rev-vdW-DF2 run on Nb2CP (P63/mmc), (11-20) surface, 4.9 Å film (remark: doubtful: it includes the strain energy of another functional's geometry) finished: surface energy = 2.68 J m⁻²
MEAM (force field) run on Mn2CoNi (P4/mmm), (110) surface, 4.0 Å film finished: surface energy = 1.29 J m⁻²
PBEsol run on Si2CGe (P3m1, No. 156), (11-20) face, 5.2 Å film finished: surface energy = 0.74 J m⁻²
PBEsol run on In4AlP2As3 (C2), (100) surface, 9.4 Å film finished: surface energy = 0.84 J m⁻²
SevenNet-0 (machine-learned potential) run on CoCuGeSi (Pmn2_1, No. 31), (0 1 0) face, 16.9 Å film finished: surface energy = 1.19 J m⁻²
optB86b-vdW run on ZrNiSi2 (Pmn2_1, No. 31), (1 0 0) face, 7.7 Å film (remark: doubtful: it includes the strain energy of another functional's geometry) finished: surface energy = 1.60 J m⁻²
MACE-MPA-0 (machine-learned potential) run on D022 titanium trialuminide (I4/mmm, No. 139), (1 0 0) face, 7.7 Å film finished: surface energy = 1.75 J m⁻²
SevenNet-l3i5 (machine-learned potential) run on InGa2As3 (P3m1), (11-20) surface, 4.2 Å film finished: surface energy = 0.40 J m⁻²
rev-vdW-DF2 run on anti-NiAs-type niobium nitride, (10-10) face, 5.1 Å film (remark: doubtful: it includes the strain energy of another functional's geometry) finished: surface energy = 2.52 J m⁻²
PBE+U run on zircon-type yttrium orthovanadate, (1 0 0) face, 7.1 Å film (remark: doubtful: it includes the strain energy of another functional's geometry) finished: surface energy = 0.49 J m⁻²
LDA run on Hf3Sb2S3 (P-62m, No. 189), (10-11) face, 10.0 Å film (remark: doubtful: it includes the strain energy of another functional's geometry) finished: surface energy = 0.71 J m⁻²
MACE-MPA-0 (machine-learned potential) run on alpha-PbO2-type germanium dioxide, (1 0 0) face, 8.8 Å film finished: surface energy = 1.45 J m⁻²
PBE run on rutile chromium dioxide, (1 0 0) face, 8.9 Å film finished: surface energy = 0.90 J m⁻²
PBE run on LaNi2Si2 (I4/mmm, No. 139), (1 0 0) face, 4.1 Å film (remark: doubtful: it includes the strain energy of another functional's geometry) finished: surface energy = 1.46 J m⁻²
vdW-DF-C09 run on Ta4NbC5 (C2/m, No. 12), (1 0 0) face, 4.6 Å film (remark: doubtful: it includes the strain energy of another functional's geometry) finished: surface energy = 4.21 J m⁻²
PW91 run on Ta3Cu (Pm-3m, No. 221), (1 1 1) face, 9.3 Å film (remark: doubtful: it includes the strain energy of another functional's geometry) finished: surface energy = 2.41 J m⁻²
LDA run on hexagonal close-packed yttrium, (10-10) face, 15.6 Å film (remark: doubtful: it includes the strain energy of another functional's geometry) finished: surface energy = 1.11 J m⁻²
optB88-vdW run on ZrTiSi2 (Pmn2_1, No. 31), (1 0 0) face, 3.7 Å film (remark: doubtful: it includes the strain energy of another functional's geometry) finished: surface energy = 1.97 J m⁻²
MACE-MPA-0+D3(BJ) (machine-learned potential) run on rock-salt silver chloride (Fm-3m, No. 225), (0 0 1) face, 16.8 Å film finished: surface energy = 0.37 J m⁻²
MEAM (force field) run on wurtzite aluminum nitride (P6_3mc, No. 186), (10-10) face, 8.1 Å film finished: surface energy = 1.61 J m⁻²
PBE run on SiCO4 (C222_1, No. 20), (1 1 0) face, 13.3 Å film (remark: doubtful: it includes the strain energy of another functional's geometry) finished: surface energy = 0.33 J m⁻²
r2SCAN+rVV10 run on TiNiSi2 (Pmn21), (100) surface, 3.8 Å film (remark: doubtful: it includes the strain energy of another functional's geometry) finished: surface energy = 1.76 J m⁻²
r2SCAN run on B1 zirconium nitride, (0 0 1) face, 6.8 Å film (remark: doubtful: it includes the strain energy of another functional's geometry) finished: surface energy = 1.50 J m⁻²
PBEsol run on rock-salt hafnium nitride, (0 0 1) face, 4.5 Å film finished: surface energy = 1.74 J m⁻²
r2SCAN run on GaAlS3 (Cc), (010) surface, 12.8 Å film finished: surface energy = 0.56 J m⁻²
PET-MAD-S 1.6 (machine-learned potential) run on Y2AlSnGe2 (C2/m, No. 12), (1 0 0) face, 15.6 Å film finished: surface energy = 1.28 J m⁻²
PET-OMAD-S (machine-learned potential) run on rhombohedral Sb (R-3m), (11-20) surface, 10.9 Å film finished: surface energy = 0.55 J m⁻²
PET-OMAD-S (machine-learned potential) run on Ga3Al2AsSb4 (Cm), (010) surface, 6.4 Å film finished: surface energy = 0.57 J m⁻²
PET-OMAD-S (machine-learned potential) run on Ti2ZnSn (Pmmm, No. 47), (1 1 0) face, 9.5 Å film finished: surface energy = 1.33 J m⁻²
SevenNet-0 (machine-learned potential) run on ZrNbP (Pnma, No. 62), (0 0 1) face, 16.5 Å film finished: surface energy = 1.99 J m⁻²
rev-vdW-DF2 run on Ta3CN2 (Amm2, No. 38), (0 1 0) face, 13.7 Å film (remark: doubtful: it includes the strain energy of another functional's geometry) finished: surface energy = 3.60 J m⁻²
r2SCAN run on In3Ga2As5 (Imm2, No. 44), (1 0 0) face, 8.4 Å film finished: surface energy = 0.59 J m⁻²